First-principles data

| crystal | space group | system | method | remark | result |
|---|---|---|---|---|---|
| Zn2GaNO2 | Cmc21 | Pb substituting for Ga, 1 in 6 | PBEsol | doubtful | total spin moment ms of the cell 0.481 μ_B; maximum site-projected spin moment 0.087 μ_B |
| TiRu4Ge3 | I4/mmm | (100) surface, 4.2 Å film | r2SCAN+SOC | - | WF 4.72 eV |
| monoclinic IrPdPt2Si4 | Pm | Ge-for-Si substitution (site 4 of 4), doped with 12.5% germanium | LDA | - | mean density of states in a window of roughly ±0.4 eV centred on EF 0.247 states/eV per atom |
| trigonal IO6PbSc | P312 | - | PBEsol | without LO-TO splitting | top zone-centre optical mode 658 cm^-1 |
| rhombohedral Ba2GaGePt6 | R-3m | neutral Pt self-interstitial, periodic cell with 30 atoms | r2SCAN | - | greatest distance moved by any host atom 1.071 Å |
| rhombohedral Ga7Te10 | R32 | Zr-for-Ga substitution (site 1 of 3), 1 of 14 replaced | r2SCAN | - | substitutional energy 0.68 eV |
| monoclinic Cd3SSe3Zn | Pm | neutral vacancy on the S sublattice, relative to the pure elements, supercell of 32 atoms | PET-OMAD-S (machine-learned potential) | - | formation energy E_f 2.70 eV |
| cubic BaIr2 | P4332 | (001) face, slab thickness = 5.0 Å | HSE06 | doubtful: it includes the strain energy of another functional's geometry | surface energy σ 1.32 J/m^2 |
| trigonal Al2C2CrNb3 | P3m1 | - | r2SCAN | - | lattice parameter a 3.052 Å; unit-cell parameter c 13.56 Å |
| tetragonal Fe2Ni3Pt5 | P4/mmm | - | PBEsol | without LO-TO splitting | top zone-centre optical mode 262 cm^-1 |
| monoclinic C6Ge4Si3Sn3 | Cm | - | r2SCAN | - | avg. distance from Si to its 2 NNs 1.949 Å; avg. distance from Sn to its 2 NNs 2.219 Å |
| hexagonal SnTi2 | P63/mmc | Nb-for-Ti substitution (14-fold site), 1 of 24 replaced | HSE06 | - | substitutional energy 0.14 eV |
| tetragonal AsCs2F5 | I4mm | (100) face, slab thickness = 16.5 Å | r2SCAN | - | conduction band minimum below the vacuum level 1.26 eV |
| chalcopyrite AgGaS2 | I-42d | Zr-for-Ga substitution, doped with 25% zirconium | LAK | - | total spin moment ms of the cell 1 μ_B; maximum site-projected spin moment 0.595 μ_B |
| SbSiTi | - | thin film exposing the (100) face, thickness t ≈ 9 Å (ordered-cell indices), Hf substitution at the outermost Ti sites | r2SCAN | - | WF 4.07 eV |
| FePdP | P4/nmm | (100) surface, 9.0 Å film | LDA | doubtful | WF 5.12 eV |
| tetragonal Nb2Si2Ta | P4/mbm | neutral vacancy on the Nb sublattice, relative to the pure elements, supercell of 30 atoms | r2SCAN | - | formation energy E_f 2.60 eV |
| rhombohedral Cd2Mg2Se3Te | R3m | (11-20) face, slab thickness = 10.8 Å | BEEF-vdW | doubtful: it includes the strain energy of another functional's geometry | surface energy σ 0.35 J/m^2 |
| tetragonal InRh2U2 | P4/mbm | - | WC | - | mean density of states in a window of roughly ±0.2 eV centred on EF 2.250 states/eV per atom; spin polarization near the Fermi level 49.13 %; maximum site-projected spin moment 1.222 μ_B |
| FrGaSSe | P-1 | (100) surface, 16.6 Å film | HSE06 | - | average nearest-neighbor distance ⟨dNN⟩ 2.659 Å; film thickness (nucleus to nucleus) 15.86 Å; minimum nearest-neighbour distance 2.223 Å |
| SrCaPd2P2 | Pmm2 | - | vdW-DF2 | - | V/N 22.8 A^3/atom |
| monoclinic AgAuK2S2 | C2/m | (010) face, slab thickness = 9.5 Å | HSE03 | - | IP 4.90 eV |
| rhombohedral Cd4HgTe6Zn | R3 | neutral Hg-on-Te antisite (next to 3 Cd and 1 Zn), relative to the pure elements, supercell of 24 atoms | PBEsol | - | formation energy E_f 2.32 eV |
| orthorhombic BiSbSc8Se6 | Cmmm | - | PBEsol | - | V/N 21.2 A^3/atom |